Computed values

We ran HSE12s on orthorhombic BaMgAu₂Sn (space group F222) and found that its DOS within ~0.4 eV of E_F is 0.405 states/eV per atom.
When rhombohedral Rb₄KH₅ (space group R-3m) is calculated with PBEsol (remark: doubtful), the average electron effective mass is 0.47 mₑ.
We ran rVV10 on orthorhombic FeI₄ (space group Cmmm) and found that its mass density is 5.633 g/cm³, its average nearest-neighbor distance ⟨d_NN⟩ is 2.677 angstrom, its lattice parameter a is 8.895 angstrom, its length of lattice vector b is 9.428 angstrom, its unit-cell edge length c is 3.962 angstrom and its mean first-shell distance ⟨R⟩ for the I site is 2.685 angstrom.
We ran PBEsol on tetragonal YGaAl₂ (space group P4/mmm) and found that its atomic volume is 19 Å^3/atom.
When orthorhombic Pb₂HfTiO₆ (space group Imm2) (P = 8 GPa) is calculated with PBEsol, the calculated direct gap E_g,dir is 1.653 eV.
When tetragonal NbRhAu (space group I4mm) is calculated with PET-OMat-S (machine-learned potential), the formation energy is -0.3 eV atom⁻¹.
When VCr3S6 (space group R-3) is calculated with PBEsol (remark: not the ground state), the C44 is 65.71 GPa, the maximum zone-centre vibrational frequency of the computational cell is 366.1 cm-1, the highest spin moment of any atom is 2.656 Bohr magnetons, the VRH Poisson's ratio is 0.212, the polycrystalline longitudinal sound velocity is 6.127 km/s and the isotropic aggregate V_S is 3.706 km/s.
We ran HSE06 on Na3TaSe3S (space group Cm) and found that its lattice parameter a is 8.983 angstrom, its length of lattice vector b is 9.165 angstrom, its unit-cell edge length c is 7.501 angstrom, its mass density is 3.424 g/cm³, its average nearest-neighbor distance ⟨d_NN⟩ is 2.514 angstrom and its angle between the a and c axes of the conventional cell is 125.4 deg.
When tetragonal K₄SeTe (space group P4/mmm) is calculated with PBEsol, the bulk modulus B is 16 GPa.
When trigonal ZrNiCuAl (space group P-3m1) is calculated with r²SCAN, the mass density is 6.707 g/cm³, the average nearest-neighbor distance ⟨d_NN⟩ is 2.513 angstrom, the lattice parameter a is 4.141 angstrom, the unit-cell edge length c is 8.018 angstrom and the average distance from the Cu site to its 11 nearest neighbors is 2.678 angstrom.
We ran MACE-MPA-0 (machine-learned potential) on kesterite-type Cu₂ZnGeTe₄ (-0.5% biaxial strain parallel to (001)) and found that its strain energy per atom is 0.221 meV per atom and its avg. in-plane stress (+ = tension) is -0.248 GPa.
When cubic NbCo₂Zn (space group Fm-3m) (+2.4% (001) biaxial strain, out-of-plane dimension fixed) is calculated with PBEsol, the DOS within ~0.2 eV of E_F is 0.629 states/eV per atom, the avg. Fermi velocity v_F is 2.275 10⁵ m/s, the electron spin polarization in an energy window around E_F is 62.35 %, the highest spin moment of any atom is 0.578 Bohr magnetons, the strain energy per atom is 18.93 meV per atom and the avg. in-plane stress (+ = tension) is 9.641 GPa.
We ran rSCAN on PbAsO2I (space group Cmcm) and found that its formation energy is -1.2 eV atom⁻¹.
We ran r²SCAN on rhombohedral Ga₇P₅As₂ (space group R3m) (using the Al₇P₅As₂ cell parameters) and found that its lowest zone-center optical phonon frequency (negative if imaginary) is 42.83 cm-1, its average high-frequency dielectric constant is 9.998 and its zero-frequency electronic refractive index (directional average) is 3.162.
When orthorhombic In₂GaBSb₂P₂ (space group Pmm2) is calculated with optB88-vdW (remark: doubtful: it includes the strain energy of another functional's geometry), the formation energy is 0.1 eV atom⁻¹.
When rhombohedral Pb₂Zn₃Se₄Te (space group R3m) is calculated with SevenNet-0 (machine-learned potential) (remark: without LO-TO splitting), the highest-frequency Γ mode without LO–TO splitting is 191 cm-1.
We ran r²SCAN on wurtzite indium(III) phosphide (space group P6₃mc) (uniaxial [1-100] strain of +1.5%, laterally clamped) and found that its lowest zone-center optical phonon frequency (negative if imaginary) is 54.92 cm-1.
When hexagonal Rb₂NaP (space group P6₃/mmc) is calculated with SevenNet-l3i5 (machine-learned potential), the atomic volume is 35 Å^3/atom.
When tetragonal Au₄Al₂Sn₃BiSb₂ (space group I-42m) is calculated with LDA, the DOS within ~0.4 eV of E_F is 0.385 states/eV per atom.
When orthorhombic MgSn₂S₃ (space group Immm) (using the MgPb₂S₃ cell parameters) is calculated with HSE06, the calculated band gap E_g is 0.6 eV.
When zinc-blende ZnSe (space group F-43m) (-1.5% uniaxial strain along [001]) is calculated with LDA (remark: doubtful), the static relative permittivity is 10. Measurements on unstrained ZnSe (F-43m) find a static permittivity of 9.
We ran M06-2X on tetragonal Be₂AgGaSe₄ (space group I-42m) and found that its calculated band gap E_g is 5.4 eV.
We ran PBEsol on L11 CuNi and found that its maximum zone-centre vibrational frequency of the computational cell is 298.6 cm-1.
We ran LDA on ZnWO4 (space group P2/c) and found that its calculated direct gap E_g,dir is 2.712 eV.
When tetragonal Nb₂WMo (space group P4mm) is calculated with LDA, the DOS within ~0.2 eV of E_F is 0.563 states/eV per atom and the avg. Fermi velocity v_F is 7.728 10⁵ m/s.
We ran LDA on orthorhombic ScGeSe₃ (space group Cmc2₁) (+1% (010) biaxial strain, out-of-plane dimension fixed) and found that its DOS within ~0.2 eV of E_F is 0.290 states/eV per atom.
When monoclinic Na₂Cu₂HfTe₄ (space group C2/m) is calculated with PBEsol, the bulk modulus B is 36 GPa.
We ran OFR2 on CuAu-ordered copper aluminium diselenide (uniaxially strained by -1.6% along [110]) (remark: doubtful: the cell may not be fully relaxed) and found that its calculated direct gap E_g,dir is 1.242 eV. Measurements on unstrained CuAlSe2 (chalcopyrite, I-42d) find a band gap of 2.71 eV.
We ran HSE06 on tetragonal MnFeCoNi (space group I-4m2) (remark: doubtful: it relaxed to a cell whose proportions differ from the given one's by over 8%) and found that its calculated band gap E_g is 0.0 eV.
We ran LDA on Ag3TaSSe3 (space group R3m) and found that its lowest zone-center optical phonon frequency (negative if imaginary) is 44.32 cm-1, its average high-frequency dielectric constant is 5.912, its zero-frequency electronic refractive index (directional average) is 2.432 and its refractive index difference n_e − n_o is 0.028.
When tetragonal KRbCa₂AsSb (space group P4mm) is calculated with LDA, the lowest zone-center optical phonon frequency (negative if imaginary) is 42.59 cm-1.
We ran PBEsol on cubic RuGe (space group Pm-3m) and found that its polycrystalline longitudinal sound velocity is 5.721 km/s, its isotropic aggregate V_S is 2.790 km/s and its Debye temperature from elastic wave velocities is 391.9 K.